First-principles data

1. Ir1 Pt1 Si4 in I41/amd: DFT-r2SCAN E_form -0.53 eV per atom
2. Sc6Ni5Ge in Cmmm: DFT-r2SCAN absorptive part of the interband relative permittivity at 0.5 eV 72, absorptive part of the interband relative permittivity at 0.75 eV 32, absorptive part of the interband relative permittivity at 1 eV 15, absorptive part of the interband relative permittivity at 1.25 eV 8.3, absorptive part of the interband relative permittivity at 1.5 eV 5.8, absorptive part of the interband relative permittivity at 2 eV 8.4
3. Ga1 Mn1 Pd5 in P4/mmm: DFT-r2SCAN manganese 3d density of states at the Fermi energy per eV per manganese atom 0.23, palladium 4d density of states at the Fermi energy per eV per palladium atom 0.38, gallium 4s density of states at the Fermi energy per eV per gallium atom 0.074, gallium 4p density of states at the Fermi energy per eV per gallium atom 0.31
4. Ag1 In1 Sc1 in P-6m2: DFT-r2SCAN color coordinate L* 77, CIELAB a* (+ red, − green) 3, b* coordinate in CIELAB colour space 11, colour coordinate C* (CIELAB) 11